DFT results

According to r²SCAN with a full core hole, an O atom (neighbours Ga at 1.85 Å (which has 4 O), Zn at 2.01 Å (4 O), Ga at 2.09 Å (5 O), Zn at 2.21 Å (5 O); 3.75 Å from the defect) at an O vacancy (charge 0; the missing O was bonded to 2 In and 1 Zn; nearest metals In at 1.8 Å, In at 1.8 Å, Zn at 2.9 Å, Zn at 3.4 Å and Ga at 3.6 Å) in am-InGaZnO4 (1 eV broadening, energy scale calibrated to ZnO's measured peak) (remark: not checked against measurements; a learned potential made the glass) has a peak cross-section of the O K-edge absorption (1st of 4 peaks) of 1.09 Mb, a peak cross-section of the O K-edge absorption (2nd of 4 peaks) of 0.89 Mb, a peak cross-section of the O K-edge absorption (3rd of 4 peaks) of 0.94 Mb and a peak cross-section of the O K-edge absorption (4th of 4 peaks) of 0.46 Mb.